delta-SnAu (#194), point defect Si_Sn, dopant: Si, 12.5% / r2SCAN / DOS near EF (about ±0.4 eV) 0.347 states/eV per atom
Rh3ZrGe2 (#194), point defect O_i[0], periodic cell with 36 atoms / mBEEF / DOS near EF (about ±0.4 eV) 0.323 states/eV per atom